Computed values

Formula & Symmetry & System & Method & Electron affinity [eV] \\
\hline
2H-carborundum(10$\bar{1}$0) & P6$_3$mc & 8.0 Å film, hydrogen-capped & DFT-LDA & 2.02 \\